## triclinic rhenium sulfide selenide (P-1)
r2SCAN+rVV10 results
m_dh*: 2.2 m0
effective valence band density of states (300 K): 8.4e+19 cm^-3
VB1–VB2 splitting: 0.09 eV

## monoclinic yttrium thiophosphate (C2/m)
r2SCAN+rVV10 results
m_dh*: 3.3 m0
effective valence band density of states (300 K): 1.5e+20 cm^-3
VB1–VB2 splitting: 0.31 eV

## triclinic barium hexafluoroantimonate (P-1)
r2SCAN+rVV10 results
m_dh*: 23 m0
effective valence band density of states (300 K): 2.8e+21 cm^-3
VB1–VB2 splitting: 0.00 eV

## monoclinic KBr2F8 (C2/m)
r2SCAN+rVV10 results
m_dh*: 9.7 m0
effective valence band density of states (300 K): 7.6e+20 cm^-3
ΔE to next VB (same spin): 0.54 eV

## Ca2Al(OH)6I·2H2O (P1)
r2SCAN+rVV10 results
m_dh*: 9.1 m0
effective valence band density of states (300 K): 6.9e+20 cm^-3
VB1–VB2 splitting: 0.02 eV

## triclinic C6H18HgMnN4Sb2Se5 (P-1)
r2SCAN+rVV10 results
m_dh*: 6.4 m0
effective valence band density of states (300 K): 4e+20 cm^-3
ΔE to next VB (same spin): 0.11 eV

## monoclinic BiIBr4 (C2/c)
r2SCAN+rVV10 results
m_dh*: 1.7 m0
effective valence band density of states (300 K): 5.5e+19 cm^-3
VB1–VB2 splitting: 0.27 eV

## monoclinic CdIn2Cl2F2 (C2/m)
r2SCAN+rVV10 results
m_dh*: 2.9 m0
effective valence band density of states (300 K): 1.2e+20 cm^-3
VB1–VB2 splitting: 0.55 eV

## monoclinic GaTeF (Pm)
r2SCAN+rVV10 results
m_dh*: 0.70 m0
effective valence band density of states (300 K): 1.5e+19 cm^-3
VB1–VB2 splitting: 0.07 eV

## InCl3 (C2/m)
r2SCAN+rVV10 results
m_dh*: 4.4 m0
effective valence band density of states (300 K): 2.3e+20 cm^-3
VB1–VB2 splitting: 0.01 eV

## orthorhombic FeH2Cl2 (Cccm)
r2SCAN+U+rVV10 results
m_dh*: 6.3 m0
effective valence band density of states (300 K): 4e+20 cm^-3
ΔE to next VB (same spin): 0.00 eV

## LiTl2CuSe2 (Ibam)
r2SCAN+rVV10 results
m_dh*: 1.7 m0
effective valence band density of states (300 K): 5.3e+19 cm^-3
VB1–VB2 splitting: 0.15 eV